An O interstitial paired with a Ga dopant on an Al site in alpha-aluminum oxide [No. 167] (charge -1, spin 1/2, about C1 symmetry, nucleus: O with 3 Al at 1.85 to 2.05 Å and 1 O at 1.86 Å, part of the defect, 1.86 Å from the atom with the most spin) was studied in DD-PBE0 on HSE06 geometries (remark: this charge is never the stable one), where its a_iso(¹⁷O) equals -73.9 MHz, its ¹⁷O dipolar hyperfine coupling T (A∥ = a_iso + 2T) equals -80.1 MHz, its ¹⁷O CQ equals -6.29 MHz and its spin-up minus spin-down electron count in the atom's Voronoi cell equals 0.448 electrons.
Within DD-PBE0 on HSE06 geometries, the H interstitial paired with a Nb dopant on a Hf site in monoclinic hafnia (charge +1, spin 1/2, about C1 symmetry, nucleus: O with 1 H at 1.91 Å, 1 Nb at 2.05 Å and 2 Hf at 2.08 to 2.14 Å, 2.05 Å from the atom with the most spin) is found to have an a_iso(¹⁷O) of 2.06 MHz, a ¹⁷O dipolar hyperfine coupling T (A∥ = a_iso + 2T) of -4.30 MHz, a ¹⁷O CQ of -1.64 MHz and a spin-up minus spin-down electron count in the atom's Voronoi cell of 0.035 electrons.
Ag on Ti's site in tetragonal SrTiO3 [I4/mcm] (charge -1, spin 1, about C1 symmetry, nucleus: O with 1 Ti at 1.88 Å, 1 Ag at 2.08 Å and 4 Sr at 2.59 to 2.92 Å, 2.08 Å from the atom with the most spin, mean of 3 alike) was studied in r2SCAN on HSE06 geometries (remark: some of the distortion may be the host's own; in a test radical the isotropic part was over 25% off the all-electron value), where its a_iso(¹⁷O) equals -40.7 MHz and its ¹⁷O dipolar hyperfine coupling T (A∥ = a_iso + 2T) equals -14.5 MHz.
Within HSE06, an Os dopant on a Zr site in monoclinic zirconium dioxide [No. 14] (charge 0, spin 1, about C1 symmetry, nucleus: O with 1 Os at 2.05 Å and 3 Zr at 2.18 to 2.33 Å, 2.05 Å from the atom with the most spin) is found to have an a_iso(¹⁷O) of -5.34 MHz, a ¹⁷O dipolar hyperfine coupling T (A∥ = a_iso + 2T) of 3.83 MHz, a ¹⁷O CQ of -2.76 MHz, a ηQ of 0.24, a spin-up minus spin-down electron count in the atom's Voronoi cell of 0.087 electrons and a s contribution to the site's PAW-sphere spin magnetisation of 0.001 electrons.
Within DD-PBE0 on HSE06 geometries, the Li interstitial paired with a Ga dopant on a Si site in alpha-quartz silica (charge +1, spin 1/2, about C1 symmetry, nucleus: O with 1 Si at 1.61 Å, 1 Ga at 1.81 Å and 1 Li at 1.94 Å, 3.02 Å from the atom with the most spin) (remark: HSE06, which gave the structure, may spread the hole too far) is found to have an a_iso(¹⁷O) of -1.78 MHz, a ¹⁷O dipolar hyperfine coupling T (A∥ = a_iso + 2T) of -2.71 MHz, a ¹⁷O CQ of -5.21 MHz and a spin-up minus spin-down electron count in the atom's Voronoi cell of 0.013 electrons.
F on O's site next to Li on Ga's site in β-Ga2O3 [C2/m] (charge +1, spin 1, on the Ga site with 4 O at a mean 1.84 Å and the O site with 3 Ga at a mean 1.91 Å, about Cs symmetry, nucleus: O with 2 Ga at 1.89 to 2.01 Å and 1 Li at 1.93 Å, with the most spin, mean of 2 alike) was studied in HSE06, where its a_iso(¹⁷O) equals -30.4 MHz, its ¹⁷O dipolar hyperfine coupling T (A∥ = a_iso + 2T) equals -62.6 MHz, its ¹⁷O CQ equals -12.3 MHz, its ηQ equals 0.51, its spin-up minus spin-down electron count in the atom's Voronoi cell equals 0.819 electrons and its s contribution to the site's PAW-sphere spin magnetisation equals 0.013 electrons.
A Tc dopant on a Mg site in rock-salt magnesium oxide (charge 0, spin 1/2, about D4h symmetry, nucleus: O with 5 Mg at 2.03 to 2.09 Å and 1 Tc at 2.21 Å, 2.21 Å from the atom with the most spin, mean of 2 alike) was studied in r2SCAN on HSE06 geometries (remark: in a test radical the isotropic part was over 25% off the all-electron value), where its a_iso(¹⁷O) equals 0.95 MHz and its ¹⁷O dipolar hyperfine coupling T (A∥ = a_iso + 2T) equals 0.13 MHz.
Co on Hf's site in HfSiO4 [I41/amd] (charge -1, spin 2, about C2v symmetry, nucleus: O with 1 Si at 1.62 Å, 1 Hf at 2.10 Å and 1 Co at 2.12 Å, 2.12 Å from the atom with the most spin, mean of 2 alike) was studied in r2SCAN on HSE06 geometries (remark: in a test radical the isotropic part was over 25% off the all-electron value), where its a_iso(¹⁷O) equals -14.5 MHz and its ¹⁷O dipolar hyperfine coupling T (A∥ = a_iso + 2T) equals -6.10 MHz.
Al on Zr's site next to Ta on Hf's site in HfZrO4 [Pc] (polar orthorhombic phase, Hf and Zr in alternate (001) planes, charge +1, spin 1/2, about C1 symmetry, nucleus: O with 1 Al at 1.96 Å, 1 Hf at 2.32 Å and 1 Zr at 2.48 Å, with the most spin) was studied in HSE06 (remark: a lower, rearranged state exists), where its a_iso(¹⁷O) equals -50.4 MHz, its ¹⁷O dipolar hyperfine coupling T (A∥ = a_iso + 2T) equals -123 MHz, its ¹⁷O CQ equals -13.3 MHz, its ηQ equals 0.31, its spin-up minus spin-down electron count in the atom's Voronoi cell equals 0.819 electrons and its s contribution to the site's PAW-sphere spin magnetisation equals 0.012 electrons.
Within DD-PBE0 on HSE06 geometries, a Mo dopant on a Zn site in wurtzite zinc oxide [No. 186] (charge +3, spin 1/2, about Cs symmetry, nucleus: O with 1 Mo at 1.79 Å and 2 Zn at 2.13 to 2.14 Å, 1.79 Å from the atom with the most spin) is found to have an a_iso(¹⁷O) of 3.37 MHz, a ¹⁷O dipolar hyperfine coupling T (A∥ = a_iso + 2T) of 1.96 MHz, a ¹⁷O CQ of -0.70 MHz and a spin-up minus spin-down electron count in the atom's Voronoi cell of -0.011 electrons.
Interstitial O next to interstitial O in cubic Y2O3 [Ia-3] (charge +1, spin 1/2, about C1 symmetry, nucleus: O with 4 Y at 2.22 to 2.35 Å, 2.95 Å from the atom with the most spin) was studied in DD-PBE0 on HSE06 geometries, where its a_iso(¹⁷O) equals -2.25 MHz, its ¹⁷O dipolar hyperfine coupling T (A∥ = a_iso + 2T) equals -2.72 MHz, its ¹⁷O CQ equals 0.79 MHz and its spin-up minus spin-down electron count in the atom's Voronoi cell equals 0.014 electrons.
Hf on In's site next to a vacancy of In in bixbyite In2O3 [Ia-3] (charge -1, spin 1/2, on the In site with 6 O at a mean 2.18 Å and the In site with 6 O at a mean 2.19 Å, about C1 symmetry, nucleus: O with 4 In at 2.14 to 2.27 Å, 2.67 Å from the atom with the most spin) was studied in DD-PBE0 on HSE06 geometries (remark: this charge is never the stable one), where its a_iso(¹⁷O) equals -3.54 MHz, its ¹⁷O dipolar hyperfine coupling T (A∥ = a_iso + 2T) equals -7.61 MHz, its ¹⁷O CQ equals 1.67 MHz and its spin-up minus spin-down electron count in the atom's Voronoi cell equals 0.039 electrons.
Within HSE06, a N dopant on an O site paired with a Hf dopant on a La site in A-lanthana (charge +1, spin 1/2, on the O site with 6 La at a mean 2.73 Å, about C1 symmetry, nucleus: O with 1 Hf at 2.12 Å and 3 La at 2.47 to 2.58 Å, 2.63 Å from the atom with the most spin) (remark: this charge is never the stable one) is found to have an a_iso(¹⁷O) of -22.1 MHz, a ¹⁷O dipolar hyperfine coupling T (A∥ = a_iso + 2T) of -12.7 MHz, a ¹⁷O CQ of -1.14 MHz, a ηQ of 0.35, a spin-up minus spin-down electron count in the atom's Voronoi cell of 0.075 electrons and a s contribution to the site's PAW-sphere spin magnetisation of 0.003 electrons.
A Rh dopant on a Ti site in rutile titanium dioxide (charge 0, spin 1/2, about C2h symmetry, nucleus: O with 2 Ti at 1.90 to 1.96 Å and 1 Rh at 2.00 Å, 2.0 Å from the atom with the most spin, mean of 2 alike) was studied in r2SCAN on HSE06 geometries (remark: in a test radical the isotropic part was over 25% off the all-electron value), where its a_iso(¹⁷O) equals -2.53 MHz and its ¹⁷O dipolar hyperfine coupling T (A∥ = a_iso + 2T) equals -3.59 MHz.
Within DD-PBE0 on HSE06 geometries, an In vacancy paired with a W dopant on an In site in monoclinic IGZO [No. 10] (Ga and Zn ordered in rows, charge -1, spin 1/2, on the In site with 6 O at a mean 2.19 Å and the In site with 6 O at a mean 2.19 Å, about C1 symmetry, nucleus: O with 1 W at 2.03 Å, 1 Zn at 2.03 Å and 2 In at 2.21 to 2.27 Å, 2.03 Å from the atom with the most spin) (remark: sensitive to the k-mesh) is found to have an a_iso(¹⁷O) of -1.28 MHz, a ¹⁷O dipolar hyperfine coupling T (A∥ = a_iso + 2T) of -5.96 MHz, a ¹⁷O CQ of -1.05 MHz and a spin-up minus spin-down electron count in the atom's Voronoi cell of 0.049 electrons.